Calculated properties

| formula | space group | system | functional | remark | result |
|---|---|---|---|---|---|
| tetragonal Mg2TeSe | I-42d, tetragonal | Li-on-Mg substitution | r2SCAN+rVV10 with HSE06 band edges | - | transition level above valence band (0/-1) 1.05 eV; transition level below conduction band (0/-1) 2.22 eV |
| defect chalcopyrite ZnGa2S4 | - | missing S atom | HSE06 hybrid DFT | further charges may be stable | transition level above valence band (+2/0) 1.32 eV; transition level below conduction band (+2/0) 2.23 eV; transition level above valence band (0/-2) 2.95 eV; transition level below conduction band (0/-2) 0.60 eV |
| monoclinic HfSe3 | P2_1/m, monoclinic | I-on-Se substitution, crystallographic site 2e, x/a = 0.74, y/b = 0.25, z/c = 0.45 | HSE06 hybrid DFT | - | transition level above valence band (+1/0) 0.90 eV; transition level below conduction band (+1/0) 0.04 eV |
| wurtzite AlN | P6_3mc, hexagonal | Pt-on-Al substitution, in the growth limit that most favours this defect | r2SCAN with HSE06 band edges | - | formation energy with Fermi level in mid gap 5.89 eV |